Computed values

With MACE-MPA-0 (machine-learned potential), we obtain for Na$_{2}$TiTeO$_{6}$ in R3, no. 146 (-1.6% (0001) biaxial strain) a lowest Γ-point phonon frequency excluding acoustic modes (imaginary reported as negative) of 142.3 cm⁻¹.

With hybrid DFT (HSE06), we obtain for WRuCoNi in Pmmm (+1% biaxial strain in the (001) plane) (remark: doubtful) a V/N of 12.8 Å³/atom.

With DFT (LDA), we obtain for Al$_{4}$SiC$_{4}$ in P6$_{3}$mc, no. 186 (+0.75% uniaxial strain parallel to [11$\bar{2}$0]) an elastic strain energy of 0.639 meV atom⁻¹ and a uniaxial stress (tension positive) of 2.510 GPa.

Calculations on FrK$_{3}$Cl$_{4}$ in Cmmm, no. 65 with hybrid DFT (HSE06) yield a calculated E$_{g}$ of 5.92 eV.

With r2SCAN+rVV10, we obtain for ZnCP$_{2}$ in C2/m, no. 12 a crystal density of 3.215 g/cm³, an average distance from each atom to its closest neighbor of 1.853 Å, a length of lattice vector a of 6.709 Å, a b lattice parameter of 3.769 Å, a cell parameter along the c axis of 6.069 Å and a β angle of the conventional unit cell of 110.3 degrees.

Calculations on Hg$_{4}$ZnS$_{4}$Se in R3m, no. 160 with hybrid DFT (HSE06) yield a calculated E$_{g}$ of 0.65 eV.

Calculations on Sc$_{2}$InGaN$_{4}$ in P2/m, no. 10 with DFT (LDA) yield a calculated E$_{g}$ of 1.45 eV.

Calculations on Ba$_{2}$SrNa in P4mm, no. 99 with r2SCAN+SOC yield a V/N of 57.9 Å³/atom.

With DFT (PBEsol), we obtain for Sn$_{4}$ZnPbS$_{2}$Te$_{4}$ in Cm, no. 8 (remark: doubtful) an average high-frequency dielectric constant of 22.80 and a directionally averaged long-wavelength refractive index of 4.775.

Calculations on SnB$_{2}$O$_{3}$F$_{2}$ in P31m, no. 157 with SCAN+rVV10 yield a ΔE$_{f}$ of -2.60 eV per atom.

With DFT (LDA), we obtain for CsTlSe in P4/nmm a V/N of 35.4 Å³/atom.

Calculations on Pt$_{4}$AgTi$_{3}$Cu$_{2}$ in Pmmm, no. 47 with DFT (r2SCAN) yield a density of electronic states g(E) within roughly 0.4 eV on either side of the Fermi level of 0.635 states/eV per atom and a maximum phonon frequency at Γ (simulation cell) of 264.6 cm⁻¹.